DFT results

formula & system & functional & remark & result \\
\hline
the reaction Ru(acac)2(CO)2(g) + 2 Al(CH3)3(g) → Ru(s) + 2 Al(acac)(CH3)2(g) + 3/4 Hacac(g) + 1/4 CO2(g) & Hacac: acetylacetone (enol), acac: acetylacetonate & ωB97M(2) with measured sublimation enthalpies & the same calculation in ωB97M-V missed its lab check & ΔrH(298 K) -4.17 eV \\
InGaZnO4 in the amorphous phase & O atom (bonded to 1 Ga and 2 Zn; to 1 In, 1 Ga and 2 Zn without the defect; 3.34 Å from the defect) at an O vacancy holding one H (charge +1; as H on metal; the missing O was bonded to 2 Ga and 1 Zn; nearest metals Zn at 2.2 Å, Ga at 2.2 Å, Ga at 2.4 Å, Zn at 2.8 Å and Ga at 3.2 Å) & HSE06 on r2SCAN geometries & such values missed their lab check; a learned potential made the glass & ¹⁷O NMR quadrupolar coupling parameter C_Q 5.51 MHz \\
a Si dangling bond (backed by two Si and one O) near the interface of Al-doped HfO2/SiO2 on Si(001) & 0.5 Å into the Si from interface 4, the lower (001) face of Si against SiO2 & HSE06 & one site in one model; this method failed its lab check & defect level for the vertical transition from charge +1 to 0, measured from the silicon valence band edge 0.76 eV; energy gained by relaxing the defect in charge state 0 from the geometry of charge state +1 0.49 eV; configuration-coordinate difference ΔQ between the +1 and 0 charge states 3.3 amu^½ Å \\
Ru vacancy in a stack of amorphous Al2O3 between Ru(0001) electrodes & in the electrode's outer plane at interface 1, at a site bonded to 1 O + 9 Ru, 10.5×10¹³ per cm² & HSE06 & one site in one model; includes a wider rearrangement of the stack; run without spin; only its sign was checked against measurements & electron Schottky barrier shift (positive if the effective work function rises) -0.09 eV \\